Computed values

With evGW0@r²SCAN, we obtain for ClH4Na2O4Sc in P4/nmm (at the lattice parameters of Na2H4AlO4Cl) a calculated direct band gap of 7.785 eV.
Calculations on Na2Se4SnZn in I-42m (P = 4 GPa) with evGW0@r²SCAN yield a calculated direct band gap of 3.208 eV.